Compound; Functional; Remark; BDE at 0 K [eV]
the gas-phase dissociation YI2(OH) → YI(OH) + I; CCSD(T)//ωB97X-D3(BJ); not checked against measurements; 3.88
splitting of NO(g) into atomic nitrogen and atomic oxygen; ωB97M-V//ωB97X-D3(BJ); not checked against measurements; 6.56
the gas-phase dissociation SiF3Cl → SiF2Cl + F; B2GP-PLYP-D3(BJ)//ωB97X-D3(BJ); not checked against measurements; 6.83
reaction HfCl(OH)(g) → HfCl(g) + OH(g); PBE0-D3(BJ)//ωB97X-D3(BJ); "not checked against measurements; the spin-orbit correction may lower a closed shell slightly too much"; 5.60